Simulation summary

With HSE06, we obtain for MoC (Cmcm) (remark: without LO-TO splitting) an ω_max(Γ) of 564 cm-1.